{"formula": "Pd2Al", "sg": "Pnma", "case": "Ga substituting for Pd (site 2 of 2), 1 in 16", "xc": "HISS", "N(E) within ~0.4 eV of EF [states/eV per atom]": 0.191}
{"formula": "RuB", "case": "(11-20) film, about 7 Å thick", "xc": "hybrid DFT (HSE06)", "electron work function [eV]": 4.2}
{"formula": "Zr₆FeAs₂", "sg": "P31m", "case": "Ga atom occupying an As lattice site (Ga_As), 1 in 6", "xc": "mBEEF", "remark": "doubtful: it includes the strain energy of another functional's geometry", "ΔE_sub [eV]": 1.6}
{"formula": "samarium oxyfluoride (SmOF)", "sg": "R3̄m", "xc": "r2SCAN+SOC", "largest local spin magnetic moment μ_spin [μB]": 4.785, "maximum on-site orbital magnetic moment (absolute value) [μB]": 0.527}
{"formula": "Ba₃RuCu₂O₉", "sg": "P3̄m1", "case": "neutral O monovacancy (V_O) (next to 1 Cu and 1 Ru), 30-atom cell", "xc": "hybrid DFT (HSE06)", "remark": "doubtful: the run may have ended in a false, metastable or unconverged electronic or spin state", "M_tot per cell [μB]": 5.49, "largest local spin magnetic moment μ_spin [μB]": 1.834}
{"formula": "CaGeO3 perovskite", "sg": "Pnma", "case": "(001) surface, 7.9 Å film", "xc": "HISS", "VBM depth below vacuum [eV]": 7.9}
{"formula": "SrBiSe2F", "case": "Ti substituting for Bi in a sheet, 1 in 4", "xc": "DFT (r2SCAN)", "remark": "doubtful", "electron work function [eV]": 4.5}
{"formula": "Zr₂Ta₄Mo₂Si₃Ge", "sg": "C2", "xc": "DFT (r2SCAN)", "ρ [g/cm^3]": 10.48, "average nearest-neighbor distance [Å]": 2.610, "lattice constant a [Å]": 8.828, "b [Å]": 8.765, "c-axis lattice parameter [Å]": 5.138, "lattice angle β of the conventional cell [°]": 90.01}